1. orthorhombic Ta₂WSi₆(001) surface (C222), 13.0 Å film: r2SCAN density of states within about 0.2 eV of the Fermi level 0.545 states/eV per atom
2. cubic LiPdGa₂ (Fm-3m): rev-vdW-DF2 density of states within about 0.2 eV of the Fermi level 0.272 states/eV per atom, mean Fermi velocity 9.967 10⁵ m/s
3. δ-TiH₂(110) surface (Fm-3m), 6.2 Å film: PBEsol density of states within about 0.2 eV of the Fermi level 0.622 states/eV per atom
4. YInN2 (P4/mmm), (110) surface, 4.8 Å film: vdW-DF-cx (remark: doubtful) density of states within about 0.2 eV of the Fermi level 0.105 states/eV per atom
5. SrGa4 (I4/mmm), (100) surface, 8.8 Å film: PBEsol (remark: doubtful) density of states within about 0.2 eV of the Fermi level 0.379 states/eV per atom
6. tetragonal LaC2 (I4/mmm), (110) surface, 11.2 Å film: PBE density of states within about 0.2 eV of the Fermi level 0.368 states/eV per atom
7. Heusler ZrCo2Sn (Fm-3m), (110) surface, 8.8 Å film: PBEsol density of states within about 0.2 eV of the Fermi level 0.746 states/eV per atom, largest spin moment on one atom 0.766 μB
8. rock-salt ScSe(001) surface (Fm-3m), 13.5 Å film: rSCAN density of states within about 0.2 eV of the Fermi level 0.559 states/eV per atom